the aqueous cleavage of the Si-N bond of SiF3-NHSiF3 (a cluster model of silicon nitride) by water (helped by H3PO4), 3 further explicit waters, etchant at 1 mol/L, associative path | ωB97M-V/SMD//B3LYP-D4 (remark: this method missed its lab check) | ΔGRC relative to isolated reactants (T = 25 °C) 20.6 kJ mol⁻¹ | ΔG(INT1, adduct) at 25 °C relative to separated reactants -2.9 kJ mol⁻¹ | relative Gibbs energy of TS2 (Si-O formation and H transfer, 25 °C, separated reactants = 0) 26.7 kJ mol⁻¹ | Gibbs free energy of the second intermediate (adduct) relative to the separated reactants at 25 °C 5.7 kJ mol⁻¹ | ΔG‡ of TS3 (step with 2 H transfers) with respect to the separated reactants at 25 °C 27.9 kJ mol⁻¹ | relative Gibbs energy of intermediate 3 (adduct, 25 °C, separated reactants = 0) -19.3 kJ mol⁻¹